Simulation summary

WS3 (P4/nmm) | r2SCAN (remark: doubtful: it includes the strain energy of another functional's geometry) | formation energy from the elements: -0.14 eV/atom
monoclinic HZO (Pc, #7), -0.8% (001) biaxial strain | SCAN | mh* (harmonic average over directions): 1.919 m₀
tetragonal CsO6YZr2 (P4/mmm, #123) | PET-OMat-S (machine-learned potential) | atomic volume: 14.4 Å³ per atom
orthorhombic HfSe8Ti2Zr (C222, #21), -2.25% (010) biaxial strain | r2SCAN | unit-cell parameter a: 7.206 Å | b-axis length: 11.35 Å | c-axis length: 7.208 Å | crystallographic density Dx: 5.620 g/cm^3 | ⟨dNN⟩: 2.547 Å | shortest center-to-vertex distance in the Ti coordination polyhedron: 2.536 Å
orthorhombic Co5IrW2 (Amm2, #38) | PBEsol | crystallographic density Dx: 15.01 g/cm^3 | ⟨dNN⟩: 2.499 Å | unit-cell parameter a: 4.112 Å | b-axis length: 5.185 Å | c-axis length: 8.870 Å | average W-site bond length (12 nearest neighbors): 2.567 Å
trigonal AuPdSn2 (P-3m1, #164) | WC | electronic DOS in a window of about ±0.2 eV centered on the Fermi energy: 0.362 states/eV per atom | mean Fermi speed: 9.375 10⁵ m/s
Zr4HfO10 (R-3m) | PBE | mh* (harmonic average over directions): 0.715 m₀
monoclinic O8Ti3V (C2/m, #12) | MACE-MPA-0 (machine-learned potential) | atomic volume: 10.6 Å³ per atom